Formula  Space group  Functional  Mass per unit volume [g cm⁻³]  Mean nearest-neighbor separation [Å]  a-axis length [Å]  b [Å]  Unit-cell parameter c [Å]  Mean interatomic distance between titanium and its 6 nearest neighbouring atoms [Å]
HfNbTaTiC4  P-1  DFT (r2SCAN)  10.13  2.220  5.484  6.334  6.334  2.214